Calculated properties

Within r2SCAN+D3(BJ), Mo$_4$S$_7$Se (Cm) is found to have a lattice constant a of 25.45 Å, a lattice constant b of 3.185 Å, a lattice constant c of 5.514 Å, a density of 5.229 g/cm³, a mean distance to the nearest neighbour of 2.409 Å and a β of the conventional cell of 102.5 °. Within PBE+D3(BJ), HgAgBrI (P3m1) is found to have a lattice constant a of 4.174 Å, a density of 7.231 g/cm³, a mean distance to the nearest neighbour of 2.895 Å and a shortest distance from Hg to its first shell of neighbours of 2.900 Å. Li$_5$PS$_4$Cl$_2$ (Amm2) (-1.5% [010] uniaxial strain) was studied in r²SCAN, where its lattice constant a equals 7.187 Å, its lattice constant b equals 10.21 Å, its lattice constant c equals 5.980 Å, its density equals 2.005 g/cm³, its mean distance to the nearest neighbour equals 2.218 Å and its shortest distance from Li to its first shell of neighbours equals 2.300 Å. Within rev-vdW-DF2, GeBiGaTe4 (R3m) (+2% biaxial strain in the (0001) plane) is found to have a lattice constant a of 4.311 Å, a lattice constant c of 39.21 Å, a density of 6.801 g/cm³, a mean distance to the nearest neighbour of 2.961 Å, a shortest distance from Bi to its first shell of neighbours of 3.071 Å and a longest distance from Bi to its first shell of neighbours of 3.275 Å.